{"formula": "m-HfO2(-111) surface, modified from bare by replacing O with 2 F (5.3 nm⁻²)", "case": "recoil ejection of HfF from the surface, kick along the outward normal to the group HfF as a whole, which has 3 Hf-O and 4 Hf-F bonds to the surface and whose Hf lies 1.86 Å below the highest atom, 1.31 nm² cell at 0 K, one trajectory after a recoil of 20.54 eV, the departing fragment being the kicked atoms with any ligands that hung on them, less any that have broken away", "xc": "r2SCAN molecular dynamics", "remark": "may be off, as the trajectory didn't conserve energy well", "M_frag (atomic spheres) at 113.55 fs [Bohr magnetons]": 0.00, "M_frag (atomic spheres) at 142.77 fs [Bohr magnetons]": 0.00, "M_frag (atomic spheres) at 171.8 fs [Bohr magnetons]": 0.00, "M_frag (atomic spheres) at 198.38 fs [Bohr magnetons]": 0.00, "M_frag (atomic spheres) at 234.59 fs [Bohr magnetons]": 0.00}
{"formula": "Si(111), with one H on each top Si atom, then modified (H replaced by I: 7.8 per nm²)", "case": "recoil ejection of SiI from the surface, kick along the outward normal to the group SiI as a whole, which has 3 Si-Si bonds to the surface and whose Si lies 2.45 Å below the highest atom, 1.15 nm² cell at 0 K, one trajectory after a recoil of 29.07 eV, the departing fragment being the kicked atoms with any ligands that hung on them, less any that have broken away", "xc": "r2SCAN molecular dynamics", "M_frag (atomic spheres) at 64.35 fs [Bohr magnetons]": 0.06, "M_frag (atomic spheres) at 74.16 fs [Bohr magnetons]": 0.02, "M_frag (atomic spheres) at 121.66 fs [Bohr magnetons]": 0.48, "M_frag (atomic spheres) at 137.27 fs [Bohr magnetons]": 0.51}